r²SCAN predicts that intermetallic Hf5NbIn2 (space group I4/mmm) has a density of states at the Fermi level of 0.71 per eV per atom.
r²SCAN predicts that rubidium calcium neptunium oxide (Rb2Ca2NpO6) (space group C2/m) has a Np–O nearest-neighbor distance of 2.07 Å, a Ca–O nearest-neighbor distance of 2.35 Å and a Rb–O nearest-neighbor distance of 2.89 Å.